Calculated properties

CaZrMn4Si4 (P4/mmm) by HSE06 (remark: doubtful: the average over energy may be far from the value at the Fermi level itself, and can even change the other way) -> spin polarisation near the Fermi level -26.11 %
MoTiV₂O₈ (Immm), (0 0 1) surface, 9.8 Å thick film by r2SCAN (remark: doubtful: the cell may not be fully relaxed) -> spin polarisation near the Fermi level 71.33 %